Formula; Symmetry; System; Method; Surface energy σ [J/m²]
LiSm4Ni; F-43m; (110) surface, no spin; r2SCAN; 0.99